First-principles data

| crystal | space group | system | functional | remark | result |
|---|---|---|---|---|---|
| α-GeTe | - | -0.8% equibiaxial strain in (10-10) | GGA-PBEsol | - | E(ε) − E(0) 1.072 meV/atom; mean biaxial stress (tension positive) -0.709 GPa |
| indium aluminum sulfide InAlS3 | P6_3/mmc | uniaxial strain ε = -0.5% along [11-20] | SevenNet-l3i5 (machine-learned potential) | - | E(ε) − E(0) 0.090 meV/atom; applied uniaxial stress (σ > 0 for tension) -0.274 GPa |
| tetragonal BaTiO3 | P4mm | +0.8% equibiaxial strain in (100) | PBE+U | doubtful | E(ε) − E(0) 1.430 meV/atom; mean biaxial stress (tension positive) 2.172 GPa |
| Mg4As2O9 | P-3c1 | (0001) biaxial strain, ε_∥ = -3.6%, ε_⊥ = 0 | GGA-PBE | - | E(ε) − E(0) 35.11 meV/atom; mean biaxial stress (tension positive) -16.62 GPa |
| Zr-Cu compound Zr3Cu | Pm-3m | uniaxial strain ε = -0.5% along [111] | PET-OMat-S (machine-learned potential) | - | E(ε) − E(0) 0.126 meV/atom; applied uniaxial stress (σ > 0 for tension) -0.401 GPa |
| ordered Mo0.5W0.5Te2 | - | atomically thin sheet, biaxial strain ε_∥ = -0.75% | DFT-LDA | - | E(ε) − E(0) 1.534 meV/atom; mean in-plane stress (σ_xx + σ_yy)/2 (negative in compression) -0.901 N/m |
| aluminum tantalum niobium sulfide Al2TaNbS8 | C2 | -1.5% equibiaxial strain in (001) | MACE-MPA-0 (machine-learned potential) | - | E(ε) − E(0) 1.244 meV/atom; mean biaxial stress (tension positive) -0.482 GPa |
| gold indium antimonide Au2In3Sb | R3m | (0001) biaxial strain, ε_∥ = -2.25%, ε_⊥ = 0 | GGA-PBE | doubtful | E(ε) − E(0) 10.84 meV/atom |
| ordered Ge0.1Si0.9 | Cm | uniaxial strain ε = +1% along [010] | Tersoff (force field) | - | E(ε) − E(0) 0.908 meV/atom; applied uniaxial stress (σ > 0 for tension) 1.422 GPa |
| ordered Hf0.5Ti0.5O2 | P2_1 | +1.6% equibiaxial strain in (001) | PET-OMat-S (machine-learned potential) | - | E(ε) − E(0) 6.368 meV/atom; mean biaxial stress (tension positive) 5.718 GPa |
| yttrium gallium aluminum nitride YGaAl2N4 | C2/m | +1% [100] uniaxial strain, lateral dimensions fixed | PET-MAD-S 1.6 (machine-learned potential) | - | E(ε) − E(0) 1.425 meV/atom; applied uniaxial stress (σ > 0 for tension) 4.477 GPa |
| HfSSe | P2/m | +1% uniaxial strain along [001] | PBE+D3(BJ) | - | E(ε) − E(0) 0.835 meV/atom; applied uniaxial stress (σ > 0 for tension) 1.228 GPa |